First-principles data

Q: What does r²SCAN+rVV10 give for La-doped layered hexagonal Zn0.67Mg0.33O with charge-compensating cation vacancies (La on 4.17%, vacancies on 2.08% of cation sites), layers held flat (stress-free, Zn29Mg16La2O48 SQS supercell, one configuration)?
A: The ECN of Zn is 4.5, the mean bond length of zinc atoms is 2.034 Å, the ECN of Mg is 4.7, the mean bond length of magnesium atoms is 2.030 Å, the ECN of La is 4.9 and the mean bond length of lanthanum atoms is 2.307 Å.

Task: estimate the r²SCAN+rVV10 result for perovskite-type BaTiO3 co-doped on the Ti sublattice with 1 Zn and 2 Ta per 8 formula units (most stable of the configurations tested, unstressed, monoclinic Cm) (remark: not checked against measurements).
Answer: ECoN(Zn) 6, maximum displacement of zinc atoms from their ideal sites 0.04 Å, avg. bond distance for Ta 1.989 Å, smallest nearest-neighbor distance around Ta 1.932 Å, ECoN(Ta) 5.9 and maximum displacement of tantalum atoms from their ideal sites 0.06 Å